According to HSE06, the (Zn_Ga + Al_Ga) complex in wurtzite GaN (P63mc) (charge 0, spin 1/2, about C1 symmetry, nucleus: Zn with 4 N at 1.98 to 2.24 Å, part of the defect, 2.24 Å from the atom with the most spin) (remark: the isotropic part lacks core polarization) has an isotropic ⁶⁷Zn hyperfine coupling a of -50.6 MHz and an axial ⁶⁷Zn hyperfine coupling b (A∥ = a + 2b) of 7.23 MHz. According to DD-PBE0 on HSE06 geometries, Os_Zn in wurtzite ZnO (charge +1, spin 3/2, about Cs symmetry, nucleus: Zn with 4 O at 1.92 to 2.07 Å, 2.96 Å from the atom with the most spin, mean of 2 alike) (remark: the ground state is unsure; the isotropic part lacks core polarization) has an isotropic ⁶⁷Zn hyperfine coupling a of 4.46 MHz and an axial ⁶⁷Zn hyperfine coupling b (A∥ = a + 2b) of 0.17 MHz. According to r2SCAN on HSE06 geometries, the (Zn_Al + Hf_Al) complex in alpha-Al2O3 (charge -1, spin 1/2, about C1 symmetry, nucleus: Zn with 6 O at 1.91 to 2.25 Å, part of the defect, 2.82 Å from the atom with the most spin) (remark: the isotropic part lacks core polarization) has an isotropic ⁶⁷Zn hyperfine coupling a of 5.14 MHz and an axial ⁶⁷Zn hyperfine coupling b (A∥ = a + 2b) of 0.43 MHz. According to r2SCAN on HSE06 geometries, the (V_Al + Zn_Al) complex in wurtzite AlN (P63mc) (charge 0, spin 1, about Cs symmetry, nucleus: Zn with 4 N at 1.98 to 2.04 Å, part of the defect, 3.16 Å from the atom with the most spin) (remark: the ground state is unsure; may be spin-contaminated; the isotropic part lacks core polarization) has an isotropic ⁶⁷Zn hyperfine coupling a of 11.2 MHz and an axial ⁶⁷Zn hyperfine coupling b (A∥ = a + 2b) of 1.51 MHz.